DFT results

- nitrogen incorporated in place of oxygen in a low-density amorphous InGaZnO₄ network (mass density 4.75 g/cm³), at an O site originally bonded to Ga at 1.83 Å, Zn at 2.00 Å, In at 2.06 Å, Fermi level at the conduction band minimum, against ½N2 and ½O2: r2SCAN (remark: a learned potential made the glass; not checked against measurements, and a related check on crystals missed; a single hole may be bound too weakly; one site in one model) formation energy in charge state 0 4.32 eV
- iridium ditelluride (C2), r2SCAN structure, axes b < a < c: r²SCAN+SOC (remark: without dispersion, so weakly bound layers or chains may lie too far apart) average Fermi velocity 5.11 ×10⁵ m/s
- zinc-blende AlP (F-43m), vacancy on P's site, charge +1, no free-carrier scattering, 1e20 defects/cm³: r²SCAN + T-matrix and Boltzmann transport (remark: this method missed its lab check on dopants that give free carriers; the defect's scattering is probably a little low; a lower structure may have been missed; this charge state may not be the stable one; rough, as an atom is too loosely held to be harmonic) 300 K lattice thermal conductivity with phonon MFPs boundary-limited to 20 nm 10.2 W/m-K, 300 K lattice thermal conductivity with phonon MFPs boundary-limited to 100 nm 17.5 W/m-K, 300 K lattice thermal conductivity with phonon MFPs boundary-limited to 1000 nm 24.5 W/m-K
- an intermediate of the gas-phase ligand exchange Ti(N(CH3)2)2Cl2 + AlH3 → TiH(N(CH3)2)Cl2 + AlH2(N(CH3)2), singlet, with both the old and the new bonds: r²SCAN-D4//ωB97X-D3(BJ) (remark: not checked against measurements) H(298 K) − ΣH(free reactants, 298 K) -131.9 kJ/mol
- amorphous multicomponent oxide with In, Ga and Zn cations in a mole ratio of 1:3:6, Ga atom (bonded to 4 O; 2.92 Å from the defect) at an O vacancy (charge 0; the missing O was bonded to 1 Ga and 2 Zn; nearest metals Ga at 1.5 Å, Zn at 1.6 Å, Zn at 2.6 Å, Ga at 2.9 Å and Zn at 3.7 Å): HSE06 on r²SCAN geometries (remark: such values missed their lab check; a learned potential made the glass; includes a lasting rearrangement of the glass) ⁷¹Ga quadrupole coupling constant (C_Q) 15.1 MHz
- unsupported (101) nanosheet comprising 4 cationic layers of orthorhombic Pca21-ZrO₂, polar axis c, with 1 × (F⁻ added on the positive face and O replaced by F on the negative face) per 37 Å² cell: one-shot HSE06 on r²SCAN+rVV10 orbitals and geometries (remark: not checked against measurements; the k-mesh can miss a band edge) EA (bulk band edge, positive polar face) 2.30 eV, χ (bulk CBM, P⁻ surface) 2.99 eV
- 5L WS₂ (AbA/BcB/AbA/BcB/AbA), sites lettered from the bottom, anions in capitals: r²SCAN+rVV10 (remark: not checked against measurements) electrostatic potential offset of layer 2 relative to layer 1 (averaged over each layer's atoms, layers labelled from the bottom) -46.0 mV, interlayer charge transfer (electrons moving from layer 1 up to layer 2) 1.65 ×10¹² cm⁻², electrostatic potential offset of layer 3 relative to layer 2 (averaged over each layer's atoms, layers labelled from the bottom) 54.5 mV, interlayer charge transfer (electrons moving from layer 2 up to layer 3) -1.73 ×10¹² cm⁻², electrostatic potential offset of layer 4 relative to layer 3 (averaged over each layer's atoms, layers labelled from the bottom) -54.5 mV, interlayer charge transfer (electrons moving from layer 3 up to layer 4) 1.73 ×10¹² cm⁻²
- vapor-phase ligand metathesis of InF₃ with AlI₃ giving InF₂I and AlFI₂: ωB97X-D3(BJ) In–F interatomic distance for the bond that reacts in the first reactant 1.92 Å, MBO of the reacting In–F bond in reactant 1 0.91, Hirshfeld atomic charge on indium in reactant 1 0.99 e, length of the reacting Al–I bond in the second reactant 2.43 Å, MBO of the reacting Al–I bond in reactant 2 1.29, Hirshfeld charge at the Al center of the second reactant 0.35 e
- gas-phase dissociative ionization e⁻ + CF2CFCF2 → CF2=C=CF2 + F⁺ + 2 e⁻, parent molecule: pentafluoroallyl radical: B2GP-PLYP-D3(BJ)//ωB97X-D3(BJ) (remark: not checked against measurements) 0 K thermochemical limit for the reaction 19.97 eV
- clean (110)-oriented NiAl surface, N atom (bonded to O, and to 2 Ni and Al of the surface) of intact adsorbed NO, coverage 1.08 per nm²: r²SCAN ΔSCF on r²SCAN+rVV10 geometries (remark: not checked against measurements) N 1s binding energy shift relative to N bonded to 3 H in gas-phase NH₃, with the work function of the adsorbate-free surface added -2.24 eV, nitrogen 1s chemical shift (initial-state part, relative to nitrogen bonded to 3 H in NH₃ vapour, after adding the work function of the surface without adsorbates) 3.39 eV, core-hole relaxation component of the nitrogen 1s binding energy shift relative to N bonded to 3 H in an isolated NH₃ molecule, vacuum-aligned by adding the work function of the adsorbate-free slab -5.63 eV
- Rh adatom on the Si-terminated RhSi(001) surface (MnP structure), ideal cut, lowest-energy termination: r2SCAN (remark: not checked against measurements; its lowest form is Si vacancy plus Si adatom plus Rh adatom; may depend on the cell's size; may not be converged with the cell's size; this ideal face wouldn't be stable in equilibrium) effective formation energy for the stoichiometric composition of the bulk at 300 °C, relative to that bulk 0.21 eV
- Au adsorbed on free-standing monolayer 1T-PtSe₂: HSE06 (remark: such sites, shapes and spins missed their lab check) vertical height of Au above the outermost atomic layer of the monolayer, charge state 0 1.79 Å, Bader charge on Au (q = 0) 0.02 e, total spin magnetisation (q = -1) 0.0 μB, nearest-neighbor distance of the Au atom (to Se) in the -1 charge state 2.75 Å, vertical height of Au above the outermost atomic layer of the monolayer, charge state -1 1.80 Å, Bader charge on Au (q = -1) -0.17 e
- intermediate of the gas-phase ligand exchange Co(tmeda)Cl2 + AlH3 → CoH(tmeda)Cl + AlH2Cl, quartet, with both the old and the new bonds; tmeda: tetramethylethylenediamine: ωB97X-D3(BJ) Al–Cl distance (bond formed in the reaction) 2.24 Å, Al-Cl Mayer bond order (bond formed by the reaction) 0.74
- free-standing (110) slab of tetragonal (P42/nmc) HfO₂ with 4 cation layers, indexed on a 3.6 × 3.6 × 5.2 Å cell, with 2 × (O replaced by 2 F) on each face per 26 Å² cell: r²SCAN+rVV10 (remark: not checked against measurements; the film left that phase as it relaxed, and what it became depends on the search) average net cation charge from Bader analysis in cation layer 1 from the surface, mean of both surfaces 2.75 e, average net cation charge from Bader analysis in cation layer 2 from the surface, mean of both surfaces 2.65 e
- Si(OEt)4 adsorbed on bare Ge(100), with buckled dimers (p(2×2)), coverage 0.78 per nm², intact: r²SCAN+rVV10 (remark: this method missed its lab check) binding energy to the surface (negative if bound) -1.32 eV
- gas-phase ion-pair formation e⁻ + Rh(Me-amd)(cod) → Rh(Me-amd)⁻ + cod⁺ + e⁻, Me-amd: N,N'-dimethylacetamidinato, cod: 1,5-cyclooctadiene: PBE0-D3(BJ)//ωB97X-D3(BJ) (remark: not checked against measurements; a ground state's spin is unsure) 0 K thermochemical limit for the reaction 11.72 eV